compound & space group & system & functional & remark & work function [eV] \\
\hline
Zr$_{5}$Mo (101) surface & P4/mmm, tetragonal & 12.7 Å film & PBEsol & doubtful: the cells may differ in a second way, such as a distortion that only some of them made, so their differences needn't come from the stated change & 3.45 \\